formula, theory, log₁₀[ρc/(Ω cm²)]
"Sb_Si at the a-Ti0.50(Si,Ge)0.50/Si0.5Ge0.5 interface (wide sample 3, layer 5, site 1, nearest neighbors: 3 Ge, 1 Si)", "a tunnelling model on r2SCAN (VASP, relaxed, k points: 3, spin orbit: False)", -9.32
wide sample 1 of the Si/amorphous Ti0.50Si0.50 interface with As in place of Si at site 4 of layer 1 (surrounded by 3 Ti and 3 Si), a tunnelling model on HSE06 with spin–orbit coupling, -9.29
"Ga dopant occupying Si site 7 in the film of an a-Ti0.33(Si,Ge)0.67-on-Si0.5Ge0.5 contact (coordination 4 Ti + 2 Ge + 2 Si, sample 4)", a tunnelling model on HSE06 with spin–orbit coupling, -8.67
"In substituting for Si in the film (site 10, 4 Ti and 3 Si neighbors) of the amorphous Ti0.50Si0.50/Si contact (wide sample 10)", "a tunnelling model on r2SCAN (our DFT code, unrelaxed)", -8.94
"Si0.5Ge0.5 contacted by amorphous Ti0.50(Si,Ge)0.50 (sample 6) with P in place of Ge at site 3 of plane 4 (neighboring atoms: 1 Ge, 3 Si)", a tunnelling model on HSE06 with spin–orbit coupling, -9.35